Computed values

Calculations on an O atom (bonded to 3 In; 3.70 Å from the defect) at interstitial H (charge -1; as H on metal; nearest metals In at 1.9 Å, In at 2.7 Å, In at 2.9 Å, In at 3.1 Å and In at 3.2 Å) in a-In$_{2}$O$_{3}$ with HSE06 on r²SCAN geometries (remark: such values missed their lab check; a learned potential made the glass; usually not the lowest form at this charge; the sign means little, as η is near 1) yield a ¹⁷O quadrupole coupling constant (C_Q) of 2.01 MHz.
Calculations on an O atom (neighbours Ga at 1.87 Å (which has 5 O), Ga at 1.90 Å (3 O), Ga at 1.91 Å (3 O); 2.25 Å from the defect) at an O vacancy with one H 2.8 Å away (charge -1; as H on metal; the missing O was bonded to 3 Ga; the metals nearest to the vacant site are Ga at 1.5 Å, Ga at 1.6 Å, Ga at 2.3 Å, Ga at 2.9 Å and Ga at 3.1 Å) in a-Ga-Zn-O (cation ratio Ga:Zn = 5:1) with LAK on r²SCAN geometries (remark: such values missed their lab check; a learned potential made the glass; metals trap two of the electrons) yield a ¹⁷O quadrupole coupling constant (C_Q) of 3.62 MHz and a quadrupolar asymmetry parameter η$_{Q}$ of 0.12.
Calculations on an O atom (bonded to 1 Ga and 3 Zn at 1.92 to 2.09 Å) in amorphous indium gallium zinc oxide with an atomic ratio of In:Ga:Zn = 1:3:6 (defect-free quenched configuration #7) with HSE06 on r²SCAN geometries (remark: such values missed their lab check; a learned potential made the glass) yield a ¹⁷O quadrupole coupling constant (C_Q) of 2.46 MHz.
Calculations on an O atom (bonded to 4 In at 2.17 to 2.40 Å) in amorphous In-Ga-Zn oxide (In:Ga:Zn = 10:1:1) (defect-free, quenched sample 7) with HSE06 on r²SCAN geometries (remark: such values missed their lab check; a learned potential made the glass) yield a ¹⁷O quadrupole coupling constant (C_Q) of 1.63 MHz.